formula & space group & functional & G-modulus [GPa] & Young's modulus (Y) [GPa] \\
\hline
In$_3$Rh$_7$ & C2/m, no. 12 & DFT (r2SCAN) & 73 & 196 \\
Ga$_2$S$_2$Si & P$\bar{3}$m1, no. 164 & r2SCAN+D4 & 25 & 61 \\
AtRb & Pm$\bar{3}$m, no. 221 & r2SCAN+rVV10 & 8 & 21 \\
CoFe$_5$HfSc$_2$ & R$\bar{3}$m, no. 166 & DFT (r2SCAN) & 79 & 199 \\